{"formula": "Nb₅Se₄", "sg": "I4/m", "case": "dilute-limit S incorporation", "xc": "r2SCAN meta-GGA", "remark": "it replaces Se; with a chemical potential of -1.76 eV for the replaced atom", "enthalpy of dissolution of the solute from its elemental form [eV]": -2.22}
{"formula": "CoPd₈", "sg": "I4/mmm", "case": "(301) surface, CoPd₈ termination above CoPd₈", "xc": "r2SCAN meta-GGA", "site-projected magnetic moment of the outermost Pd atoms [μ_B]": 0.31, "site-projected magnetic moment of the outermost Co atoms [μ_B]": 2.41}
{"formula": "BiTi₈O₇", "sg": "Cmmm", "case": "(130) surface, O termination above Ti", "xc": "r2SCAN meta-GGA", "electron work function [eV]": 3.73}
{"formula": "Mo₅B₂P", "sg": "I4/mcm", "case": "(001) surface, P termination above 2 Mo and, on the other side, 2 Mo termination above MoB₂", "xc": "r2SCAN meta-GGA", "average surface energy [J/m2]": 2.42, "average isotropic surface stress (positive = tensile) [N/m]": 0.8}
{"formula": "ordered CdTe₀.₂Se₀.₈", "sg": "P3m1", "case": "Va(Te), 1a site, fractional coordinates 0, 0, 0.92, growth limit where the defect forms most readily", "xc": "r2SCAN+rVV10 with HSE06 band edges", "remark": "further charges may be stable", "energy of formation for net charge +2 with the electron chemical potential at the VBM [eV]": 0.47, "energy of formation for net charge +1 with the electron chemical potential at the VBM [eV]": 1.12, "energy of formation for net charge 0 with the electron chemical potential at the VBM [eV]": 0.93}
{"formula": "BaCu₂Se₂", "sg": "Pnma", "case": "K(Ba), at the chemical potential limit most favorable to the defect", "xc": "r2SCAN with HSE06 band edges", "energy of formation for net charge 0 with the electron chemical potential at the VBM [eV]": 0.46, "energy of formation for net charge -1 with the electron chemical potential at the VBM [eV]": 0.48}
{"formula": "Mg₂HgZnSe₄", "sg": "I-42m", "case": "N(Se)", "xc": "HSE06 hybrid DFT", "(+1/-1) defect level above the top of the valence band [eV]": 0.67, "(+1/-1) defect level below the bottom of the conduction band [eV]": 1.46}
{"formula": "ordered Mg₀.₅Zn₀.₅Se", "sg": "P-4m2", "case": "Li(Mg)", "xc": "r2SCAN+rVV10 with HSE06 band edges", "ZPL of the conduction-band-to-defect transition (initial charge state 0) [eV]": 2.33, "Franck–Condon relaxation energy on electron trapping by the 0 charge state [eV]": 0.47, "mean phonon energy E_ph for capture of an electron by the 0 charge state [meV]": 28, "Huang–Rhys factor (lower bound) for electron capture in the 0 charge state": 16.6, "classical nonradiative multiphonon (NMP) barrier for electron capture in charge state 0 [eV]": 1.87, "emission peak energy for radiative electron capture in charge state 0 [eV]": 1.87}
{"formula": "scheelite LuVO₄", "case": "(112) surface, O termination above 2 O", "xc": "r2SCAN meta-GGA", "surface energy [J/m2]": 1.06}
{"formula": "LaTiₓY₁₋ₓO₃ (x = 0.25)", "sg": "Pnma", "case": "configurationally random alloy", "xc": "r2SCAN+U", "mean absolute spin magnetic moment within Ti atomic spheres [μ_B]": 0.68}
{"formula": "α-AgI₃O₈", "case": "Liᵢ, chemical potentials set by the host's decomposition products", "xc": "r2SCAN with HSE06 band edges", "remark": "further charges may be stable", "energy of formation for net charge +1 with the electron chemical potential at the VBM [eV]": -0.43}
{"formula": "PtₓMo₁₋ₓS₂ (x = 0.857)", "sg": "P-3m1", "case": "configurationally random alloy", "xc": "HSE06 hybrid DFT", "computed bandgap energy [eV]": 1.01}
{"formula": "Ni₃Sn₄", "sg": "R-3m", "case": "(0001) surface, Sn termination above Ni", "xc": "r2SCAN meta-GGA", "outward shift δz of outer Sn atoms with respect to mid-slab [Å]": -0.13}
{"formula": "LaSn₃S₆", "sg": "P2₁/m", "case": "(001) surface, Sn termination above S", "xc": "r2SCAN+rVV10", "outward shift δz of outer Sn atoms with respect to mid-slab [Å]": -0.46}
{"formula": "Rh2O3(II)-type In₂O₃", "case": "Va(In)[0], in the indium-rich limit", "xc": "r2SCAN meta-GGA", "defect formation enthalpy ΔH_f [eV]": 8.45}
{"formula": "Ba₂BN₂F", "sg": "Pnma", "case": "C(N), 4c (0.31, 0.25, 0.74)", "xc": "r2SCAN with HSE06 band edges", "ZPL of the conduction-band-to-defect transition (initial charge state 0) [eV]": 2.02, "Franck–Condon relaxation energy on electron trapping by the 0 charge state [eV]": 0.64, "mean phonon energy E_ph for capture of an electron by the 0 charge state [meV]": 64, "Huang–Rhys factor (lower bound) for electron capture in the 0 charge state": 10.0, "classical nonradiative multiphonon (NMP) barrier for electron capture in charge state 0 [eV]": 0.74, "emission peak energy for radiative electron capture in charge state 0 [eV]": 1.38}
{"formula": "Tl2HfSe3", "sg": "P21/m", "case": "(001) surface, ending in half a plane of Tl over Se", "xc": "r2SCAN+rVV10", "outward shift δz of outer Tl atoms with respect to mid-slab [Å]": -0.18}
{"formula": "scheelite-type SrZnF₄", "case": "Va(Sr)[0], in the strontium-rich limit", "xc": "r2SCAN meta-GGA", "formation energy before relaxation [eV]": 15.58, "change in total magnetic moment [μ_B]": 2}
{"formula": "meyerhofferite (CaB₃O₃(OH)₅·H₂O)", "case": "(212) surface, H termination above OH (out of BO₃H₃), CaOH₂ (out of CaBO₃H₂), half a plane of O, H, half a plane of O, BO₂ (out of CaBO₃H₂), BO, BO₃H₃, 2 H, BO₂H₂ (out of BO₃H₃), BO, CaBO₃H₂, 2 O and H, from the bulk band edges", "xc": "HSE06 hybrid DFT", "ionization energy [eV]": 7.06}
{"formula": "chalcopyrite BeSnP₂", "case": "Va(Sn), at the chemical potential limit most favorable to the defect", "xc": "r2SCAN with HSE06 band edges", "remark": "further charges may be stable", "defect formation energy with E_F halfway between the VBM and CBM [eV]": 2.19}
{"formula": "YZnPO", "sg": "R-3m", "case": "S(P)", "xc": "r2SCAN with HSE06 band edges", "remark": "further charges may be stable", "zero-phonon energy for hole capture at a centre of charge -1 [eV]": 1.78, "relaxation energy for hole capture in charge state -1 [eV]": 0.85, "⟨ħω⟩ (h⁺ capture, initial q = -1) [meV]": 23, "HR factor S, lower limit (h⁺ capture, charge state -1)": 37.0, "classical NMP hole-capture barrier (initial charge state -1) [eV]": 0.25, "PL peak position for radiative hole capture by the -1 charge state [eV]": 0.92}
{"formula": "Zn2SiO4", "sg": "I-42m", "case": "(301) surface, ending in O (out of ZnO) over half a plane of O, Zn (out of ZnO) and Si, from the bulk band edges", "xc": "HSE06 hybrid DFT", "ionization energy [eV]": 9.35}
{"formula": "TiRhSi", "sg": "Pnma", "case": "Va(Si)[0], in the silicon-rich limit", "xc": "r2SCAN meta-GGA", "defect formation enthalpy ΔH_f [eV]": 3.40}
{"formula": "SrNiSn₃", "sg": "I4mm", "case": "dilute-limit Al incorporation", "xc": "r2SCAN meta-GGA", "remark": "it replaces Sn; with a chemical potential of -0.03 eV for the replaced atom", "enthalpy of dissolution of the solute from its elemental form [eV]": 0.03}